## tantalum metal (space group Im3̄m, cubic), Sb solute substituting for Ta at the screw dislocation with Burgers vector 1/2⟨111⟩, Burgers vector 1/2⟨111⟩, line along ⟨111⟩, one defect per 8.5 Å of line
DFT (PBEsol) results
distance between Sb and its closest neighboring atom in the bulk: 2.88 Å
Löwdin charge of Sb in the bulk: 0.06 e